Calculated properties

At the RS-DDH level, scheelite calcium wolframate ([001] axis strained uniaxially by -2%) shows a calculated band gap of 6.68 eV.